{"compound": "InGaZnO4 in the amorphous phase", "system": "O atom (bonded to 1 In and 2 Ga; 3.32 Å from the defect) at an O vacancy (charge 0; the missing O was bonded to 2 In and 1 Zn; nearest metals In at 1.7 Å, In at 2.0 Å, Zn at 2.6 Å, Ga at 3.4 Å and Ga at 3.7 Å)", "method": "r2SCAN", "remark": "not checked against measurements; a learned potential made the glass; with the core hole its sign may differ", "O 1s binding energy shift without final-state effects, relative to the O average in the defect-free film [eV]": 0.22, "ΔE_B(O 1s, initial state) with respect to the same site in the defect-free cell [eV]": 0.09}